formula & symmetry & theory & cell volume per atom [Å³ per atom] \\
\hline
PtSiTa & Pnma & DFT-r2SCAN & 15.1 \\